First-principles data

substitutional Ga on an In site with added H near the amorphous HfO$_{2}$/amorphous In$_{2}$O$_{3}$ interface, 3.1 Å into the amorphous In2O3 from interface 1 / TASK (remark: one site in one model; a metastable level in HSE06; the glass itself may hold the carrier; involves a charge at which the stack's own anions bond to each other; the same calculation in HSE06 missed its lab check) / transition level above valence band of amorphous In2O3 (+3/+2): 1.03 eV